Simulation summary

With DFT-r2SCAN, we obtain for a (110)-cut slab of WGeSi (about 14 Å thick, with Ti for the outermost Ge) a density of states at the Fermi energy of 0.475 states/eV per atom, a spin polarisation of the electronic states near the Fermi level of -43.24 % and a largest on-site spin moment of 0.456 Bohr magnetons. With DFT-PBEsol, we obtain for the (11-20) surface of FePtNi (space group P3m1) (5.3 Å film) a net magnetization of 1.3 Bohr magnetons per atom. Calculations on the (110) surface of CoNiSi2 (space group Pmm2) (8.6 Å film) with r2SCAN+rVV10 (remark: doubtful) yield an E_vac − EF of 5.0 eV. With DFT-r2SCAN, we obtain for a (010)-oriented surface of W2MoGeSi5 (space group Cm, no. 8) (6.8 Å film) an E_vac − EF of 4.3 eV. With DFT (LDA), we obtain for a (010)-oriented surface of CaCd2C3N6 (space group C2/m, no. 12) (10.7 Å film) a conduction band minimum below the vacuum level of 3.1 eV. With DFT-PBE, we obtain for Sn incorporated on the In sublattice (SnIn) in ordered In0.25Ga0.25Al0.5N (space group P-42m, no. 111) (1 in 4) (remark: doubtful) a net spin magnetic moment per cell of 0.000 Bohr magnetons and a largest on-site spin moment of 0.000 Bohr magnetons. With DFT-PBE, we obtain for Si incorporated on the As sublattice (SiAs) in InAl2P2As (space group P3m1, no. 156) (1 in 9) (remark: doubtful: it includes the strain energy of another functional's geometry) a substitutional energy of 2.0 eV. With PET-MAD-S 1.6 (machine-learned potential), we obtain for a (100)-oriented surface of SrCdSi3 (space group I4mm, no. 107) (9.3 Å film) a surface energy γ of 0.5 J m-2. With DFT (LDA), we obtain for Cu substituting for Cd in rock-salt CdS (space group Fm-3m) (1 in 16) (remark: doubtful: it includes the strain energy of another functional's geometry) a substitutional energy of 1.3 eV. As measured, Ni (Fm-3m) has an ordered moment of 0.6 μB (fcc, for Ni, 0 K, neutron diffraction). With DFT-PBEsol, we obtain for Ni a density of states within about 0.4 eV of the Fermi energy of 1.490 states/eV per atom, a spin polarisation of the electronic states near the Fermi level of -67.42 % and a largest on-site spin moment of 0.688 Bohr magnetons. Calculations on a (110)-cut slab of RuFe (about 8 Å thick, with Os for the outermost Ru) with DFT-PBE yield a net magnetization of 1.2 Bohr magnetons per atom. With DFT (LDA), we obtain for a (001)-cut slab of NiCu (about 8 Å thick ({311} on the underlying cubic axes)) an a-axis length of 2.454 angstrom, a length of lattice vector b of 8.115 angstrom, a ⟨dNN⟩ of 2.401 angstrom and a geometric thickness (center to center of the outermost atoms) of 7.203 angstrom.